First-principles data

Calculations on an orthorhombic (Pca2_1) HfO2(001) ferroelectric capacitor with Ti-terminated TiN(111) electrodes at zero bias (8 cation planes thick, rock-salt TiN strained to fit the film, abrupt single-domain model, polarization counted from cubic fluorite, polarized from bottom to top, with one O moved from the film's outermost layer into the electrode at the bottom interface, one per 79 Å², neutral cell, planes counted from the interface that the polarization points away from) with r²SCAN+rVV10 (remark: not checked against measurements; an electrode reconstructed; the defect may be spread over several sites) yield a Fermi-level-referenced band shift from the defect at cation plane 1 of 0.13 eV, a Fermi-level-referenced band shift from the defect at cation plane 2 of 0.09 eV, a Fermi-level-referenced band shift from the defect at cation plane 3 of 0.09 eV, a Fermi-level-referenced band shift from the defect at cation plane 4 of 0.07 eV, a Fermi-level-referenced band shift from the defect at cation plane 5 of 0.05 eV and a Fermi-level-referenced band shift from the defect at cation plane 6 of 0.04 eV. With r2SCAN meta-GGA, we obtain for In/La co-doped zinc-blende AlN (4.17% In and 4.17% La, as fractions of cation sites) (stress-free, Al44In2La2N48 SQS supercell, one configuration) (remark: not checked against measurements) an energy relative to the wurtzite-type (B4) structure of 41.9 meV per formula unit. Calculations on F_i near the SiO2/Si(001) interface in model 2 (depth 1.3 Å in Si (interface 1), bonded to 2 Si in charge state +1 and to 1 Si in charge state -1) with TASK (remark: one site in one model; a metastable level in HSE06; includes a wider rearrangement of the stack; the defect moves or rebonds away from this site; the same calculation in HSE06 missed its lab check) yield a (+1/0) charge transition level above the Si VBM of 0.24 eV. With PBEsol on HSE06 geometries, we obtain for an O vacancy with 2 Al in place of Hf and Zr beside it (charge +2; 1.2 Å into the orthorhombic Hf0.5Zr0.5O2 from the interface; nearest its centre are O at 1.2 Å, Al at 1.7 Å and Al at 1.9 Å) in a stack of o-Hf0.5Zr0.5O2(100)/a-SiO2 heterostructure (remark: atoms' shifts narrowly missed their lab check; one small model of the interface; the alloy is an ordered stand-in) a defect-induced initial-state Si 2p core-level shift for one atom 3.5 Å from the defect center of 0.49 eV, a defect-induced initial-state O 1s core-level shift for one atom 3.7 Å from the defect center of 3.04 eV, a defect-induced initial-state Si 2p core-level shift for one atom 3.8 Å from the defect center of 0.38 eV, a defect-induced initial-state O 1s core-level shift for one atom 3.9 Å from the defect center of 0.39 eV, a defect-induced initial-state O 1s core-level shift for one atom 4.4 Å from the defect center of 2.76 eV and a defect-induced initial-state Si 2p core-level shift for one atom 4.5 Å from the defect center of 0.60 eV.